Computed values

We ran HSE06 on a Si dangling bond (backed by three C) near the interface of SiO2 on the polar faces of 4H-SiC (0.8 Å into the 4H-SiC from interface 1, the Si face, (0001), of 4H-SiC against SiO2, total charge 0, reaction: Si-H + NH3 → Si-NH2 + H2) (remark: one path at one site in one model; the bonds that change differ from those named; more than one step, with one saddle converged; not checked against measurements) and found that its TS energy vs. isolated neutral passivated site + NH₃(g) is 2.32 eV. We ran HISS on a Ge2Si≡Si• center near the interface of HfO₂/SiO₂ with Si₀.₇₅Ge₀.₂₅(001) coherently strained to Si (0.6 Å into the Si0.75Ge0.25 from interface 4, the lower (001) face of Si0.75Ge0.25 against SiO2, total charge 0, reaction: Si-H + NH3 → Si-NH2 + H2) (remark: one path at one site in one model; the bonds that change differ from those named; an end point may not be fully relaxed; more than one step, with one saddle converged; not checked against measurements) and found that its TS energy vs. isolated neutral passivated site + NH₃(g) is 2.14 eV.